Calculated properties

Q: What does PBEsol give for δ-WC (at 4 GPa)?
A: The density of states N(E) averaged over approximately E<sub>F</sub> ± 0.2 eV is 0.145 states/eV per atom, the polarization-averaged intraband plasma energy is 3.390 eV, the in-plane Drude plasma frequency is 3.407 eV, the intraband plasma frequency ω<sub>p</sub> (E ∥ c) is 3.357 eV, the orientationally averaged ρλ figure of merit is 24.22 10⁻¹⁶ Ω m² and the ρ<sub>0λ</sub> within the basal plane is 23.19 10⁻¹⁶ Ω m².

Task: estimate the PBE result for MnB2 [P6/mmm] (+4.5% shear strain between [11-20] and [0001]) (remark: not the ground state).
Answer: density of states N(E) averaged over approximately E<sub>F</sub> ± 0.2 eV 0.320 states/eV per atom, mean magnitude of the group velocity on the Fermi surface 4.730 10⁵ m/s, spin polarization around the Fermi energy 1.55 %, maximum spin magnetic moment on a single atom 1.816 μB, elastic strain energy 6.366 meV/atom and shearing stress 6.013 GPa
In the lab, unstrained MnB2 (P6/mmm) shows an ordered moment of 2.6 μB (for Mn, 77 K).

Task: estimate the PBEsol result for BaHg2PAs [P4mm] (on the lattice of BaSn2PAs) (remark: doubtful).
Answer: density of states N(E) averaged over approximately E<sub>F</sub> ± 0.2 eV 0.568 states/eV per atom

Q: What does r2SCAN give for ScAuGe [No. 186] (at 15 GPa) (remark: doubtful)?
A: The density of states N(E) averaged over approximately E<sub>F</sub> ± 0.2 eV is 0.152 states/eV per atom.

Q: What does r2SCAN give for ZrNbNi<sub>2</sub> [No. 6] (-1.2% uniaxial strain along [010])?
A: The density of states N(E) averaged over approximately E<sub>F</sub> ± 0.2 eV is 1.004 states/eV per atom, the mean magnitude of the group velocity on the Fermi surface is 2.056 10⁵ m/s, the elastic strain energy is 0.884 meV/atom and the σ<sub>uniaxial</sub> (tensile > 0) is -1.444 GPa.

Q: What does LDA give for Nb<sub>2</sub>W<sub>2</sub>Mo [No. 12] (-2% biaxial strain in the (001) plane)?
A: The density of states N(E) averaged over approximately E<sub>F</sub> ± 0.2 eV is 0.507 states/eV per atom, the elastic strain energy is 14.34 meV/atom and the direction-averaged in-plane stress σ<sub>ip</sub> (positive for tension) is -7.026 GPa.

Q: What does PBEsol give for ScP<sub>2</sub>S<sub>4</sub>I [No. 123]?
A: The density of states N(E) averaged over approximately E<sub>F</sub> ± 0.2 eV is 0.282 states/eV per atom.

Q: What does vdW-DF-C09 give for ReRh [No. 123] (-1% uniaxial strain along [110])?
A: The density of states N(E) averaged over approximately E<sub>F</sub> ± 0.2 eV is 0.908 states/eV per atom, the mean magnitude of the group velocity on the Fermi surface is 5.324 10⁵ m/s, the elastic strain energy is 1.557 meV/atom and the σ<sub>uniaxial</sub> (tensile > 0) is -3.602 GPa.

Q: What does PBEsol give for a sheet of Sc<sub>4</sub>COCl<sub>4</sub> (+0.75% biaxial strain in its plane)?
A: The density of states N(E) averaged over approximately E<sub>F</sub> ± 0.2 eV is 0.305 states/eV per atom, the elastic strain energy is 0.948 meV/atom and the mean in-plane 2D stress (positive = tensile) is 1.238 N/m.

Task: estimate the PBE result for Hf<sub>2</sub>CS [No. 194] (on the lattice of Ti2CS).
Answer: density of states N(E) averaged over approximately E<sub>F</sub> ± 0.2 eV 0.134 states/eV per atom

Task: estimate the r2SCAN result for RuCoNiSi<sub>6</sub> [No. 156] (+2% uniaxial strain along [1-100], other dimensions held).
Answer: density of states N(E) averaged over approximately E<sub>F</sub> ± 0.2 eV 0.315 states/eV per atom

Task: estimate the r2SCAN result for NbRuB [No. 189] (+3% uniaxial strain along [11-20]).
Answer: density of states N(E) averaged over approximately E<sub>F</sub> ± 0.2 eV 0.626 states/eV per atom

Task: estimate the RPBE+SOC result for WVSi [No. 107].
Answer: density of states N(E) averaged over approximately E<sub>F</sub> ± 0.2 eV 0.828 states/eV per atom and mean magnitude of the group velocity on the Fermi surface 3.560 10⁵ m/s

Q: What does PBE give for TaSiC<sub>2</sub> [No. 156] (+1.5% biaxial strain in the (0001) plane)?
A: The density of states N(E) averaged over approximately E<sub>F</sub> ± 0.2 eV is 0.487 states/eV per atom, the mean magnitude of the group velocity on the Fermi surface is 3.346 10⁵ m/s, the elastic strain energy is 6.294 meV/atom and the direction-averaged in-plane stress σ<sub>ip</sub> (positive for tension) is 5.819 GPa.

Q: What does PBEsol+D3 give for Ga3AlN2P2 [Cm] (-2.4% uniaxial strain along [010])?
A: The density of states N(E) averaged over approximately E<sub>F</sub> ± 0.2 eV is 0.052 states/eV per atom.

Q: What does r2SCAN give for Hf<sub>4</sub>ZrC<sub>5</sub> [No. 139]?
A: The density of states N(E) averaged over approximately E<sub>F</sub> ± 0.2 eV is 0.114 states/eV per atom.

Task: estimate the PBEsol result for PdNi [No. 164] (-2% biaxial strain in the (0001) plane).
Answer: density of states N(E) averaged over approximately E<sub>F</sub> ± 0.2 eV 1.896 states/eV per atom, mean magnitude of the group velocity on the Fermi surface 2.264 10⁵ m/s, spin polarization around the Fermi energy -71.45 %, maximum spin magnetic moment on a single atom 0.781 μB, elastic strain energy 10.57 meV/atom and direction-averaged in-plane stress σ<sub>ip</sub> (positive for tension) -7.158 GPa

Q: What does r2SCAN give for NbMo<sub>3</sub>C<sub>2</sub>N<sub>2</sub> [No. 156] (+3.6% biaxial strain in the (0001) plane)?
A: The density of states N(E) averaged over approximately E<sub>F</sub> ± 0.2 eV is 0.293 states/eV per atom, the elastic strain energy is 55.44 meV/atom and the direction-averaged in-plane stress σ<sub>ip</sub> (positive for tension) is 21.67 GPa.

Q: What does LDA give for GaPbTe [R-3m]?
A: The density of states N(E) averaged over approximately E<sub>F</sub> ± 0.2 eV is 0.537 states/eV per atom.

Task: estimate the PBE result for MnCoAs [P4/nmm] (remark: doubtful).
Answer: density of states N(E) averaged over approximately E<sub>F</sub> ± 0.2 eV 0.380 states/eV per atom and spin polarization around the Fermi energy -22.12 %

Task: estimate the PBE result for MoP [No. 187] (-0.5% biaxial strain in the (0001) plane).
Answer: density of states N(E) averaged over approximately E<sub>F</sub> ± 0.2 eV 0.388 states/eV per atom, mean magnitude of the group velocity on the Fermi surface 6.252 10⁵ m/s, elastic strain energy 0.836 meV/atom and direction-averaged in-plane stress σ<sub>ip</sub> (positive for tension) -1.900 GPa

Q: What does MS2 give for A15 V<sub>3</sub>Si [No. 223]?
A: The density of states N(E) averaged over approximately E<sub>F</sub> ± 0.2 eV is 1.487 states/eV per atom.

Q: What does r2SCAN give for SiC [No. 187]?
A: The density of states N(E) averaged over approximately E<sub>F</sub> ± 0.2 eV is 0.264 states/eV per atom and the mean magnitude of the group velocity on the Fermi surface is 11.37 10⁵ m/s.

Task: estimate the PBE result for LuNi<sub>2</sub>B<sub>2</sub>C [No. 139] (+1% biaxial strain in the (110) plane, other dimensions held).
Answer: density of states N(E) averaged over approximately E<sub>F</sub> ± 0.2 eV 0.506 states/eV per atom, elastic strain energy 2.922 meV/atom and direction-averaged in-plane stress σ<sub>ip</sub> (positive for tension) 4.395 GPa